DFT results

Rh(111) (clean surface), surface Rh atom (bonded to 9 Rh, and to Cl of the adsorbate; level with the adsorbate-free surface's top heavy atom; one of 5 alike) beside reacted SiMeCl3 (split into CH3Cl2Si (on Rh) and Cl (on Rh)), adsorption density 1.01 nm⁻² by r2SCAN+rVV10 (remark: other products may be lower) -> d_min(Rh–Rh) 2.62 Å, maximum bond distance r_max(Rh–Rh) 2.77 Å, interatomic distance of the Rh-Cl bond (substrate to adsorbate) 2.45 Å